Calculated properties

r2SCAN+rVV10 predicts that a film of cubic Laves phase MgCu2 (110) on columbite-type MgNb2O6 (010) (remark: this method failed a lab check: work of separation) has a work of separation of 1.20 J/m².

r2SCAN+rVV10 gives a film of orthorhombic Mo2C (101) on face-centered cubic Pd (110) a work of separation of 4.70 J/m², a shortest nearest-neighbor distance across the interface of 2.11 Å and a contact potential difference Φ(Mo2C) − Φ(Pd) of -0.80 eV.